Computed values

Task: estimate the r²SCAN result for a neutral vacant Ca site in calcium nitride CaN2 (space group I4/mmm) (N-rich environment, 24 atoms per supercell).
Answer: formation energy 0.99 eV

Task: estimate the GGA-PBEsol result for a (10-10) surface slab of silver titanium germanide AgTiGe (around 12 Å in thickness, indices relative to the ordered structure's axes, outermost Ag exchanged for Zn).
Answer: net magnetic moment 0.08 μB per atom